Computed values

RPBE on r²SCAN geometries predicts that Be on W's site in amorphous W36Si14N50 (mean over sites) (remark: not checked against measurements; a learned potential made the glass; some hops differ from the host atom's; sites were chosen for an easy hop of the host's atom) has a solute–vacancy binding energy for an adjacent W vacancy (positive = attraction) of 0.40 eV.